Simulation summary

Crystal & System & Method & Remark & Δγ$_{GB}$ (specific resistance change from the clean GB) [fΩ m²] & Resistance-area product [fΩ m²] & Average electron reflection coefficient [%] & Area-normalized Landauer conductance [×10¹⁵ S/m²] \\
\hline
N in bcc Mo (at the Σ7 (321)[$\bar{1}$11] STGB) & solute in interstitial positions, 1.08 per nm² of boundary area & LAK + Landauer transport & the same calculation in r2SCAN missed its lab check on pure metals' clean boundaries; may not be converged & 0.024 & 0.825 & 48.6 & 0.5889 \\